First-principles data

Calculations on an In atom (bonded to 5 O; 2.64 Å from the defect) at an O vacancy with one H 3.7 Å away (charge -1; as H on metal; the missing O was bonded to 1 In, 1 Ga and 1 Zn; the metals nearest to the vacant site are In at 2.2 Å, In at 2.6 Å, Ga at 3.3 Å, Zn at 3.6 Å and Ga at 3.8 Å) in non-crystalline In–Ga–Zn oxide with [In]:[Ga]:[Zn] = 2:1:1 with HSE06 on r²SCAN geometries (remark: such values missed their lab check, which had only other elements; a learned potential made the glass; it may ionize in a larger cell; metals trap two of the electrons, and in HSE06 such forms are almost never as stable as charge +1; includes a lasting rearrangement of the glass) yield a quadrupole coupling C_Q of ¹¹⁵In of -261 MHz.
Calculations on an In atom (bonded to 6 O at 2.16 to 2.50 Å) in non-crystalline In–Ga–Zn oxide with [In]:[Ga]:[Zn] = 1:2:1 (defect-free, quenched sample 7) with r²SCAN with semicore states (remark: such values missed their lab check, which had only other elements; a learned potential made the glass) yield a quadrupole coupling C_Q of ¹¹⁵In of 132 MHz.
Calculations on an In atom (bonded to 6 O at 2.12 to 2.34 Å) (the 2nd highest in coupling of 3 such) in amorphous In-Zn oxide (In:Zn = 5:1) (defect-free, quenched sample 4) with r²SCAN with semicore states (remark: such values missed their lab check, which had only other elements; a learned potential made the glass; the sign means little, as η is near 1) yield a quadrupole coupling C_Q of ¹¹⁵In of 144 MHz.
Calculations on an In atom (bonded to 5 O at 2.06 to 2.23 Å) in non-crystalline In–Ga–Zn oxide with [In]:[Ga]:[Zn] = 2:1:2 (defect-free, quenched sample 5) with r²SCAN with semicore states (remark: such values missed their lab check, which had only other elements; a learned potential made the glass) yield a quadrupole coupling C_Q of ¹¹⁵In of 305 MHz.
With r²SCAN, we obtain for an In atom (bonded to 6 O; to 5 O without the defect; 2.73 Å from the defect) at interstitial H (charge +1; as a hydroxyl; nearest metals Zn at 2.4 Å, Ga at 2.5 Å, In at 2.7 Å, In at 2.7 Å and In at 3.0 Å) in non-crystalline In–Ga–Zn oxide with [In]:[Ga]:[Zn] = 5:1:6 (remark: such values missed their lab check, which had only other elements; a learned potential made the glass; includes a lasting rearrangement of the glass) a quadrupole coupling C_Q of ¹¹⁵In of -103 MHz and a field-gradient asymmetry η of 0.65.
With r²SCAN, we obtain for an In atom (with a share of the trapped electrons; neighbours O at 2.15, 2.16, 2.35 and 2.35 Å; nearest metal Zn at 2.96 Å; 1.63 Å from the defect) at an O vacancy with one H 3.8 Å away (charge -1; as H on metal; the missing O was bonded to 1 Ga and 2 Zn; the metals nearest to the vacant site are In at 1.6 Å, In at 1.8 Å, Zn at 1.9 Å, Zn at 3.5 Å and In at 3.6 Å) in non-crystalline In–Ga–Zn oxide with [In]:[Ga]:[Zn] = 5:1:3 (remark: such values missed their lab check, which had only other elements; a learned potential made the glass; it may ionize in a larger cell; metals trap two of the electrons, and in HSE06 such forms are almost never as stable as charge +1) a quadrupole coupling C_Q of ¹¹⁵In of 155 MHz and a field-gradient asymmetry η of 0.39.
With r²SCAN, we obtain for an In atom (bonded to 6 O; 3.98 Å from the defect) at an O vacancy holding one H (charge -1; as H on metal; the missing O was bonded to 3 Ga; nearest metals Ga at 1.5 Å, Ga at 2.1 Å, Ga at 2.4 Å, Ga at 3.7 Å and Ga at 3.8 Å) in non-crystalline In–Ga–Zn oxide with [In]:[Ga]:[Zn] = 1:4:1 (remark: such values missed their lab check, which had only other elements; a learned potential made the glass; metals trap two of the electrons, and in HSE06 such forms are almost never as stable as charge +1) a quadrupole coupling C_Q of ¹¹⁵In of 227 MHz and a field-gradient asymmetry η of 0.32.
With r²SCAN, we obtain for an In atom (bonded to 5 O; 3.26 Å from the defect) at interstitial H (charge -1; as H on metal; nearest metals Zn at 1.6 Å, Ga at 1.7 Å, Zn at 3.0 Å, Ga at 3.2 Å and In at 3.3 Å) in amorphous InGaZnO4 (cooled at 3 K/ps) (remark: such values missed their lab check, which had only other elements; a learned potential made the glass; usually not the lowest form at this charge) a quadrupole coupling C_Q of ¹¹⁵In of 178 MHz and a field-gradient asymmetry η of 0.57.
Calculations on an In atom (bonded to 5 O; to 4 O without the defect; 2.55 Å from the defect) at interstitial H (charge +1; as a hydroxyl; nearest metals In at 2.6 Å, Zn at 2.6 Å, In at 2.6 Å, In at 2.7 Å and In at 3.2 Å) in amorphous In-Zn oxide (In:Zn = 1:1) with r²SCAN (remark: such values missed their lab check, which had only other elements; a learned potential made the glass) yield a quadrupole coupling C_Q of ¹¹⁵In of 222 MHz and a field-gradient asymmetry η of 0.78.
Calculations on an In atom (bonded to 5 O; to 6 O without the defect; 2.48 Å from the defect) at an O vacancy (charge +2; the missing O was bonded to 3 In and 1 Ga; nearest metals In at 2.3 Å, In at 2.4 Å, Ga at 2.4 Å, In at 2.5 Å and Ga at 3.7 Å) in amorphous In-Ga-Zn oxide (In:Ga:Zn = 3:2:1) with r²SCAN (remark: such values missed their lab check, which had only other elements; a learned potential made the glass) yield a quadrupole coupling C_Q of ¹¹⁵In of 277 MHz and a field-gradient asymmetry η of 0.20.
Calculations on an In atom (with a share of the trapped electrons; neighbours O at 2.14, 2.29, 2.37 and 2.49 Å; H at 2.03 Å; nearest metal Ga at 2.77 Å; 1.65 Å from the defect) at an O vacancy holding one H (charge -1; as H on metal; the missing O was bonded to 1 In and 2 Ga; nearest metals In at 1.7 Å, Ga at 1.9 Å, Ga at 2.4 Å, In at 3.2 Å and Ga at 3.4 Å) in amorphous oxide of In and Ga in the atomic ratio 2:1 with r²SCAN (remark: such values missed their lab check, which had only other elements; a learned potential made the glass; it may ionize in a larger cell; metals trap two of the electrons, and in HSE06 such forms are almost never as stable as charge +1) yield a quadrupole coupling C_Q of ¹¹⁵In of -236 MHz and a field-gradient asymmetry η of 0.77.
With HSE06 on r²SCAN geometries, we obtain for an In atom (bonded to 6 O; 3.59 Å from the defect) at an O vacancy holding one H (charge +1; as H on metal; the missing O was bonded to 4 In; nearest metals In at 1.9 Å, In at 2.2 Å, In at 2.2 Å, In at 2.7 Å and In at 3.4 Å) in non-crystalline In<sub>2</sub>O<sub>3</sub> (remark: such values missed their lab check, which had only other elements; a learned potential made the glass; the sign means little, as η is near 1) a quadrupole coupling C_Q of ¹¹⁵In of 136 MHz.
With r²SCAN with semicore states, we obtain for an In atom (bonded to 5 O at 2.04 to 2.19 Å) in amorphous In-Ga-Zn oxide (In:Ga:Zn = 10:1:1) (defect-free, quenched sample 5) (remark: such values missed their lab check, which had only other elements; a learned potential made the glass) a quadrupole coupling C_Q of ¹¹⁵In of -179 MHz.
With LAK on r²SCAN geometries, we obtain for an In atom (bonded to 6 O at 2.13 to 2.35 Å) (the lower in coupling of 2 such) in amorphous oxide of In and Zn in the atomic ratio 2:1 (defect-free, quenched sample 3) (remark: such values missed their lab check, which had only other elements; a learned potential made the glass) a quadrupole coupling C_Q of ¹¹⁵In of -177 MHz.
Calculations on an In atom (bonded to 5 O; to 6 O without the defect; 1.89 Å from the defect) at an O vacancy (charge 0; the missing O was bonded to 2 In and 2 Ga; nearest metals Ga at 1.3 Å, In at 1.9 Å, In at 2.2 Å, Ga at 2.6 Å and Ga at 3.6 Å) in amorphous In-Ga oxide (In:Ga = 1:1) with LAK on r²SCAN geometries (remark: such values missed their lab check, which had only other elements; a learned potential made the glass) yield a quadrupole coupling C_Q of ¹¹⁵In of 223 MHz.
With r²SCAN, we obtain for an In atom (bonded to 5 O; 3.97 Å from the defect) at an O vacancy (charge 0; the missing O was bonded to 1 In, 1 Ga and 2 Zn; nearest metals Ga at 1.6 Å, Zn at 1.7 Å, In at 2.1 Å, Zn at 2.6 Å and Ga at 3.3 Å) in non-crystalline In–Ga–Zn oxide with [In]:[Ga]:[Zn] = 1:1:4 (remark: such values missed their lab check, which had only other elements; a learned potential made the glass) a quadrupole coupling C_Q of ¹¹⁵In of 66 MHz and a field-gradient asymmetry η of 0.71.